Calculated properties

| crystal | symmetry | method | mean distance between the hafnium site and the 8 closest atoms [Å] |
|---|---|---|---|
| Hf2I3Br3 | Pm | PBE+D3(BJ) | 2.860 |